First-principles data

HSE run on Fr₂HgF₂Cl₂ [I4/mmm, no. 139] finished: lattice constant a = 5.045 Å, lattice constant c = 16.40 Å, density = 6.012 g/cm³, mean distance to the nearest neighbour = 2.692 Å, shortest distance between two atoms = 2.455 Å